Relaxed structures from a DFT study of SiF4 adsorbed on Si/Ti-terminated C54-TiSi2(131) (axes a < b < c)

They can include metastable forms and reference structures, such as a clean host or a free molecule. Learned potentials proposed many of the starting structures, and made any amorphous part.

A slab (F4Si49Ti24), relaxed in rev-vdW-DF2 with the first 36 atoms held:
77
Lattice="11.2998 0 0 -0.3276 9.7828 0 0 0 25" pbc="T T F"
Ti 2.534 0.134 6.02
Si -0.004 1.211 6
Si 8.731 2.317 6.04
Ti 6.192 3.394 6.02
Si 3.653 4.472 6
Si 1.088 5.578 6.04
Ti 9.849 6.655 6.02
Si 7.311 7.733 6
Si 4.746 8.839 6.04
Si 6.667 0.95 6.575
Si 4.103 2.057 6.615
Ti 1.564 3.134 6.596
Si 10.325 4.211 6.575
Si 7.76 5.317 6.615
Ti 5.221 6.395 6.596
Si 2.682 7.472 6.575
Si 0.117 8.578 6.615
Ti 8.879 9.656 6.596
Si 4.083 0.167 8.302
Si 1.518 1.274 8.342
Ti 10.279 2.351 8.322
Si 7.74 3.428 8.302
Si 5.175 4.535 8.342
Ti 2.636 5.612 8.322
Si 0.098 6.689 8.302
Si 8.832 7.796 8.342
Ti 6.294 8.873 8.322
Si 8.189 1.013 8.918
Ti 5.651 2.09 8.898
Si 3.112 3.168 8.878
Si 0.547 4.274 8.918
Ti 9.308 5.351 8.898
Si 6.769 6.428 8.878
Si 4.204 7.535 8.918
Ti 1.666 8.612 8.898
Si 10.427 9.69 8.878
Si 0.515 2.391 10.626
Si 4.172 5.653 10.625
Si 7.829 8.913 10.624
Si 5.602 0.262 10.685
Ti 3.045 1.331 10.687
Si 9.261 3.517 10.678
Ti 6.704 4.59 10.677
Si 1.618 6.783 10.682
Ti 10.359 7.851 10.684
Ti 9.734 1.038 11.2
Si 7.229 2.15 11.193
Ti 2.087 4.303 11.202
Si 10.888 5.408 11.181
Ti 5.746 7.566 11.209
Si 3.246 8.671 11.181
Si 0.952 0.001 11.279
Si 4.614 3.265 11.29
Si 8.263 6.524 11.283
Ti 7.135 0.28 12.892
Si 4.687 1.294 12.914
Ti 10.789 3.542 12.89
Si 8.343 4.533 12.877
Ti 3.147 6.81 12.895
Si 0.695 7.806 12.911
Si 1.976 2.474 12.971
Si 5.632 5.726 12.953
Si 9.286 8.993 12.969
Ti 2.556 0.006 13.443
Ti 9.865 6.521 13.448
Si -0.035 1.048 13.484
Si 8.769 2.082 13.516
Ti 6.214 3.275 13.494
Si 3.595 4.32 13.48
Si 1.101 5.37 13.518
Si 7.279 7.571 13.489
Si 4.759 8.638 13.52
F 6.402 3.665 15.733
F 8.245 5.327 16.473
F 5.737 5.984 16.669
Si 6.787 4.829 16.771
F 6.732 4.174 18.196

A slab (F4Si49Ti24), relaxed in rev-vdW-DF2 with the first 36 atoms held:
77
Lattice="11.2998 0 0 -0.3276 9.7828 0 0 0 25" pbc="T T F"
Ti 2.534 0.134 6.02
Si -0.004 1.211 6
Si 8.731 2.317 6.04
Ti 6.192 3.394 6.02
Si 3.653 4.472 6
Si 1.088 5.578 6.04
Ti 9.849 6.655 6.02
Si 7.311 7.733 6
Si 4.746 8.839 6.04
Si 6.667 0.95 6.575
Si 4.103 2.057 6.615
Ti 1.564 3.134 6.596
Si 10.325 4.211 6.575
Si 7.76 5.317 6.615
Ti 5.221 6.395 6.596
Si 2.682 7.472 6.575
Si 0.117 8.578 6.615
Ti 8.879 9.656 6.596
Si 4.083 0.167 8.302
Si 1.518 1.274 8.342
Ti 10.279 2.351 8.322
Si 7.74 3.428 8.302
Si 5.175 4.535 8.342
Ti 2.636 5.612 8.322
Si 0.098 6.689 8.302
Si 8.832 7.796 8.342
Ti 6.294 8.873 8.322
Si 8.189 1.013 8.918
Ti 5.651 2.09 8.898
Si 3.112 3.168 8.878
Si 0.547 4.274 8.918
Ti 9.308 5.351 8.898
Si 6.769 6.428 8.878
Si 4.204 7.535 8.918
Ti 1.666 8.612 8.898
Si 10.427 9.69 8.878
Si 0.514 2.392 10.625
Si 4.171 5.652 10.624
Si 7.83 8.913 10.626
Si 5.604 0.256 10.678
Ti 3.047 1.329 10.677
Si 9.261 3.522 10.682
Ti 6.701 4.59 10.684
Si 1.617 6.784 10.685
Ti 10.36 7.853 10.687
Ti 9.73 1.042 11.202
Si 7.23 2.147 11.181
Ti 2.088 4.305 11.21
Si 10.888 5.41 11.181
Ti 5.749 7.56 11.2
Si 3.244 8.671 11.193
Si 0.956 0.004 11.29
Si 4.606 3.263 11.283
Si 8.267 6.522 11.279
Ti 7.131 0.281 12.89
Si 4.685 1.272 12.877
Ti 10.789 3.549 12.895
Si 8.337 4.545 12.911
Ti 3.15 6.801 12.892
Si 0.701 7.816 12.914
Si 1.974 2.465 12.953
Si 5.628 5.732 12.969
Si 9.29 8.995 12.971
Ti 6.208 3.26 13.448
Ti 9.87 6.527 13.444
Ti 2.557 0.014 13.494
Si 11.238 1.059 13.48
Si 8.744 2.109 13.518
Si 3.622 4.31 13.488
Si 1.102 5.377 13.521
Si 7.279 7.57 13.485
Si 4.784 8.603 13.516
F 2.744 0.399 15.734
F 4.59 2.057 16.479
F 2.083 2.72 16.663
Si 3.13 1.563 16.772
F 3.069 0.91 18.197

A slab (F4Si49Ti24), relaxed in rev-vdW-DF2 with the first 36 atoms held:
77
Lattice="11.2998 0 0 -0.3276 9.7828 0 0 0 25" pbc="T T F"
Ti 2.534 0.134 6.02
Si -0.004 1.211 6
Si 8.731 2.317 6.04
Ti 6.192 3.394 6.02
Si 3.653 4.472 6
Si 1.088 5.578 6.04
Ti 9.849 6.655 6.02
Si 7.311 7.733 6
Si 4.746 8.839 6.04
Si 6.667 0.95 6.575
Si 4.103 2.057 6.615
Ti 1.564 3.134 6.596
Si 10.325 4.211 6.575
Si 7.76 5.317 6.615
Ti 5.221 6.395 6.596
Si 2.682 7.472 6.575
Si 0.117 8.578 6.615
Ti 8.879 9.656 6.596
Si 4.083 0.167 8.302
Si 1.518 1.274 8.342
Ti 10.279 2.351 8.322
Si 7.74 3.428 8.302
Si 5.175 4.535 8.342
Ti 2.636 5.612 8.322
Si 0.098 6.689 8.302
Si 8.832 7.796 8.342
Ti 6.294 8.873 8.322
Si 8.189 1.013 8.918
Ti 5.651 2.09 8.898
Si 3.112 3.168 8.878
Si 0.547 4.274 8.918
Ti 9.308 5.351 8.898
Si 6.769 6.428 8.878
Si 4.204 7.535 8.918
Ti 1.666 8.612 8.898
Si 10.427 9.69 8.878
Si 0.514 2.391 10.624
Si 4.173 5.652 10.626
Si 7.829 8.914 10.625
Si 5.603 0.261 10.682
Ti 3.044 1.329 10.684
Si 9.26 3.523 10.685
Ti 6.703 4.592 10.687
Si 1.619 6.778 10.678
Ti 10.362 7.85 10.676
Ti 9.731 1.044 11.209
Si 7.231 2.149 11.181
Ti 2.092 4.299 11.2
Si 10.886 5.41 11.193
Ti 5.745 7.564 11.202
Si 3.245 8.669 11.181
Si 0.949 0.002 11.283
Si 4.609 3.261 11.279
Si 8.271 6.526 11.29
Ti 7.132 0.288 12.895
Si 4.68 1.284 12.911
Ti 10.792 3.541 12.892
Si 8.344 4.555 12.915
Ti 3.147 6.803 12.89
Si 0.701 7.794 12.877
Si 1.972 2.471 12.969
Si 5.633 5.734 12.971
Si 9.289 8.987 12.952
Ti 6.213 3.267 13.444
Ti 2.223 9.781 13.448
Si -0.035 1.049 13.488
Si 8.745 2.116 13.52
Si 3.622 4.309 13.485
Si 1.126 5.343 13.515
Ti 9.872 6.536 13.494
Si 7.253 7.581 13.48
Si 4.759 8.631 13.518
F 10.067 6.928 15.732
F 0.61 8.591 16.473
F 9.401 9.25 16.658
Si 10.451 8.096 16.768
F 10.393 7.444 18.194

A slab (F4Si49Ti24), relaxed in rev-vdW-DF2 with the first 36 atoms held:
77
Lattice="11.2998 0 0 -0.3276 9.7828 0 0 0 25" pbc="T T F"
Ti 2.534 0.134 6.02
Si -0.004 1.211 6
Si 8.731 2.317 6.04
Ti 6.192 3.394 6.02
Si 3.653 4.472 6
Si 1.088 5.578 6.04
Ti 9.849 6.655 6.02
Si 7.311 7.733 6
Si 4.746 8.839 6.04
Si 6.667 0.95 6.575
Si 4.103 2.057 6.615
Ti 1.564 3.134 6.596
Si 10.325 4.211 6.575
Si 7.76 5.317 6.615
Ti 5.221 6.395 6.596
Si 2.682 7.472 6.575
Si 0.117 8.578 6.615
Ti 8.879 9.656 6.596
Si 4.083 0.167 8.302
Si 1.518 1.274 8.342
Ti 10.279 2.351 8.322
Si 7.74 3.428 8.302
Si 5.175 4.535 8.342
Ti 2.636 5.612 8.322
Si 0.098 6.689 8.302
Si 8.832 7.796 8.342
Ti 6.294 8.873 8.322
Si 8.189 1.013 8.918
Ti 5.651 2.09 8.898
Si 3.112 3.168 8.878
Si 0.547 4.274 8.918
Ti 9.308 5.351 8.898
Si 6.769 6.428 8.878
Si 4.204 7.535 8.918
Ti 1.666 8.612 8.898
Si 10.427 9.69 8.878
Si 0.516 2.391 10.626
Si 4.172 5.653 10.625
Si 7.829 8.913 10.624
Si 5.602 0.262 10.685
Ti 3.045 1.331 10.687
Si 9.261 3.517 10.678
Ti 6.704 4.589 10.676
Si 1.618 6.782 10.682
Ti 10.359 7.851 10.684
Ti 9.734 1.038 11.2
Si 7.229 2.15 11.194
Ti 2.087 4.303 11.202
Si 10.887 5.408 11.181
Ti 5.746 7.566 11.209
Si 3.246 8.671 11.181
Si 0.952 0.001 11.28
Si 4.613 3.265 11.29
Si 8.263 6.524 11.283
Ti 7.135 0.28 12.892
Si 4.686 1.294 12.914
Ti 10.789 3.542 12.89
Si 8.343 4.533 12.878
Ti 3.147 6.81 12.895
Si 0.695 7.806 12.911
Si 1.975 2.474 12.971
Si 5.631 5.726 12.952
Si 9.286 8.993 12.969
Ti 2.556 0.006 13.444
Ti 9.865 6.521 13.448
Si -0.035 1.048 13.485
Si 8.768 2.082 13.515
Ti 6.214 3.275 13.495
Si 3.595 4.32 13.48
Si 1.101 5.37 13.518
Si 7.28 7.571 13.488
Si 4.759 8.638 13.52
F 6.403 3.665 15.735
F 8.244 5.325 16.483
F 5.736 5.99 16.653
Si 6.782 4.833 16.771
F 6.714 4.185 18.198

A slab (F4Si49Ti24), relaxed in rev-vdW-DF2 with the first 36 atoms held:
77
Lattice="11.2998 0 0 -0.3276 9.7828 0 0 0 25" pbc="T T F"
Ti 2.534 0.134 6.02
Si -0.004 1.211 6
Si 8.731 2.317 6.04
Ti 6.192 3.394 6.02
Si 3.653 4.472 6
Si 1.088 5.578 6.04
Ti 9.849 6.655 6.02
Si 7.311 7.733 6
Si 4.746 8.839 6.04
Si 6.667 0.95 6.575
Si 4.103 2.057 6.615
Ti 1.564 3.134 6.596
Si 10.325 4.211 6.575
Si 7.76 5.317 6.615
Ti 5.221 6.395 6.596
Si 2.682 7.472 6.575
Si 0.117 8.578 6.615
Ti 8.879 9.656 6.596
Si 4.083 0.167 8.302
Si 1.518 1.274 8.342
Ti 10.279 2.351 8.322
Si 7.74 3.428 8.302
Si 5.175 4.535 8.342
Ti 2.636 5.612 8.322
Si 0.098 6.689 8.302
Si 8.832 7.796 8.342
Ti 6.294 8.873 8.322
Si 8.189 1.013 8.918
Ti 5.651 2.09 8.898
Si 3.112 3.168 8.878
Si 0.547 4.274 8.918
Ti 9.308 5.351 8.898
Si 6.769 6.428 8.878
Si 4.204 7.535 8.918
Ti 1.666 8.612 8.898
Si 10.427 9.69 8.878
Si 0.516 2.384 10.62
Si 4.17 5.65 10.619
Si 7.829 8.923 10.642
Si 5.609 0.258 10.694
Ti 3.052 1.326 10.676
Si 9.259 3.515 10.671
Ti 6.706 4.58 10.669
Si 1.615 6.78 10.678
Ti 10.365 7.85 10.674
Si 7.207 2.141 11.232
Ti 2.082 4.303 11.201
Si 10.885 5.412 11.177
Ti 5.747 7.562 11.193
Si 3.248 8.668 11.179
Si 0.954 0.003 11.282
Ti 9.723 1.046 11.254
Si 4.608 3.264 11.272
Si 8.267 6.525 11.253
Si 4.681 1.312 12.896
Ti 10.81 3.549 12.872
Si 8.335 4.546 12.875
Si 5.601 5.73 12.932
Ti 3.137 6.797 12.886
Si 0.698 7.807 12.898
Ti 7.145 0.261 12.979
Si 1.998 2.477 12.964
Si 9.334 8.962 12.951
Ti 2.558 0.01 13.448
Ti 9.863 6.519 13.447
Si 7.296 7.488 13.419
Si 0.023 1.046 13.469
Si 8.774 2.176 13.519
Ti 6.182 3.316 13.519
Si 3.597 4.317 13.472
Si 1.097 5.374 13.521
Si 4.726 8.623 13.481
F 7.319 0.247 15.3
F 6.729 3.038 15.508
Si 7.818 1.735 15.868
F 9.283 2.029 16.47
F 7.084 1.528 17.289
